First-principles data

Calculations on the monoclinic MnSbTe(001) surface [P21/c, monoclinic] (d_slab = 5.9 Å) with GGA-PBEsol yield a total magnetic moment per atom of 0.82 Bohr magnetons per atom.

With optPBE-vdW, we obtain for an indium-for-germanium substitution in tetragonal CdBeGeO4 [I-4, tetragonal] (1 of 5 replaced) a theoretical largest gap near EF of 2.092 eV and a theoretical energy gap between occupied and unoccupied states of 0.000 eV.

With HSE, we obtain for cubic GaAgCs2Cl6 [Fm-3m, cubic] a volume of 27.9 A^3/atom.

Calculations on a lutetium substitutional in cubic chromium [Im-3m, cubic] (1 of 32 replaced) with GGA-PBEsol yield an energy of substitution of 2.58 eV.

With r²SCAN, we obtain for the tetragonal Zn4Cu5Ag(101) surface [P4/mmm, tetragonal] (d_slab = 11.4 Å) an avg. NN distance rNN of 2.500 Å, a vertical distance between the film's topmost and bottommost nuclei of 10.79 Å and a separation of the closest pair of atoms of 2.403 Å.

With PET-OMat-S (machine-learned potential), we obtain for tetragonal PdCo6 [I4/mmm, tetragonal] a shear modulus (VRH average) of 90.38 GPa, a Hill Young's modulus EH of 226.9 GPa, an elastic constant C11 of 304.6 GPa, an elastic constant C12 of 46.72 GPa, an elastic constant C13 of 121.8 GPa and an elastic constant C33 of 204.2 GPa.

With vdW-DF2, we obtain for a niobium-for-tantalum substitution (site 4 of 4) in a sheet of WTa4Se10 (1 of 8 replaced) (remark: doubtful: it includes the strain energy of another functional's geometry) an energy of substitution of -0.32 eV.

With SOGGA, we obtain for the hexagonal Pt2Ca(10-10) surface [P63/mmc, hexagonal] (d_slab = 9.3 Å) an electronic DOS in a window of about ±0.2 eV centered on the Fermi energy of 0.773 states/eV per atom.

Calculations on a manganese-for-copper substitution (site 1 of 4) in monoclinic Cu8YMg3 [Cm, monoclinic] (1 of 24 replaced) with r²SCAN yield an electronic DOS in a window of about ±0.4 eV centered on the Fermi energy of 0.451 states/eV per atom, a degree of spin polarisation around EF of -1.43 %, a total spin moment per cell of 4.104 Bohr magnetons and a maximum local spin moment of 3.860 Bohr magnetons.

With PBEsol+D3(BJ), we obtain for a (100)-oriented film of InAg2Mg2 (thickness ≈ 8 Å, indices referred to the ordered cell, Hg substituted for the outermost Ag) (remark: doubtful) an electronic DOS in a window of about ±0.2 eV centered on the Fermi energy of 0.389 states/eV per atom.

With MACE-MPA-0 (machine-learned potential), we obtain for a tin-for-yttrium substitution (site 1 of 2) in cubic yttria (1 of 16 replaced) an energy of substitution of 5.27 eV.

Calculations on rhombohedral Ni3PdSe6 [R3, rhombohedral] with LDA yield an electronic DOS in a window of about ±0.4 eV centered on the Fermi energy of 0.587 states/eV per atom.